| Compound | Symmetry | Method | Mean free-carrier plasma frequency ωpl [eV] |
|---|---|---|---|
| Mn3FeAl4 | P4/mmm | r2SCAN, from the Fermi surface | 3.59 |
| ZrRh2Cu | P4/mmm | r2SCAN, from the Fermi surface | 4.35 |
| ZrIrSn | P-62m | r2SCAN, from the Fermi surface | 2.82 |
| UAl4 | Imma | r2SCAN, from the Fermi surface | 2.54 |
| NdU2Ni9 | R-3m | r2SCAN, from the Fermi surface | 1.65 |
| Ta2Rh5Ge | Pbam | r2SCAN, from the Fermi surface | 2.60 |
| C15 YIr2 | Fd-3m | r2SCAN, from the Fermi surface | 2.54 |
| Mn4FeAl5 | P4/mmm | r2SCAN, from the Fermi surface | 3.06 |
| Rh5Ga2Si | Pbam | r2SCAN, from the Fermi surface | 2.80 |
| HfFeAl | Amm2 | r2SCAN, from the Fermi surface | 1.83 |
| Mn2Fe3Al4 | P-3m1 | r2SCAN, from the Fermi surface | 5.17 |
| LaGd2Ni9 | R-3m | r2SCAN, from the Fermi surface | 2.50 |